tantalum dioxide (TaO₂) (Pa3̄, #205)
functional: SevenNet-l3i5 (machine-learned potential)
Hill shear modulus: 24.73 GPa
aggregate Young's modulus Y (VRH): 71.65 GPa
single-crystal elastic constant C11: 288.0 GPa
single-crystal elastic constant C12: 204.0 GPa
single-crystal elastic constant C44: 17.10 GPa
ν_VRH: 0.449

As1 In3 P2 (Cm, #8), Cm ordering, 50% unlike pairs
functional: GW (G0W0 from PBE)
calculated Eg^dir: 0.771 eV

Co1 Fe1 Ni1 (I4mm, #107)
functional: GGA-PBE
lattice parameter a: 2.490 Å
lattice parameter c: 10.83 Å
volumetric mass density: 8.576 g/cm3
average nearest-neighbor distance ⟨dNN⟩: 2.487 Å

Al4TeSeS2 (R3m)
functional: SevenNet-0+D3(BJ) (machine-learned potential)
volume: 23.9 Å³ per atom